r2SCAN+rVV10 gives amorphous Si49Al17B17Ca17 oxide (remark: a learned potential made the glass) an average nearest-neighbor bond length of 1.823 Å and a ΔE_f of -3.01 eV/atom.

r2SCAN+rVV10 gives amorphous silicon magnesium aluminum boron oxynitride (Mg/(Si+Mg+Al+B) = 0.29, Al/(Si+Mg+Al+B) = 0.17, B/(Si+Mg+Al+B) = 0.09, N/(N+O) = 0.25) (remark: a learned potential made the glass) an average nearest-neighbor bond length of 1.814 Å and a ΔE_f of -2.48 eV/atom.